{"formula": "AuNSr2", "sg": "No. 160", "xc": "vdW-DF3-opt2", "hole eff. mass (directional harmonic avg.) [m0]": 2.884}
{"formula": "NbS3Se2Sn2Te", "sg": "No. 8", "xc": "HSE06+D3(BJ)", "density of states within about 0.4 eV of the Fermi energy [states/eV per atom]": 0.179}
{"formula": "CaRhGe2", "sg": "C2/m", "case": "Ru substituting for Rh, 1 in 8", "xc": "MS-B86bl", "density of states within about 0.4 eV of the Fermi energy [states/eV per atom]": 0.503}
{"formula": "Al4HfNi2Zn", "sg": "No. 139", "case": "Hf_Zn× defect, 32-atom cell", "xc": "r²SCAN", "density of states within about 0.4 eV of the Fermi energy [states/eV per atom]": 0.395}
{"formula": "Ta5W3", "sg": "No. 229", "xc": "BLYP", "volume per atom [Å³ per atom]": 18}
{"formula": "Ta3NbCo12", "sg": "Cmmm", "case": "neutral Ta vacancy (site 2 of 2), 32-atom cell", "xc": "PBEsol", "average outward displacement of the defect's nearest neighbors [Å]": -0.105, "max. displacement of host atoms [Å]": 0.115}
{"formula": "Cs2K2O4Os (0 1 0)", "sg": "No. 12", "case": "12.8 Å film", "xc": "AM05", "maximum atom-resolved spin moment [Bohr magnetons]": 1.231}
{"formula": "P4RuSi4", "sg": "No. 1", "case": "Sn_Si defect (site 2 of 4), 1 in 16", "xc": "PET-OMat-S+D3(BJ) (machine-learned potential)", "substitutional energy [eV]": 0.9}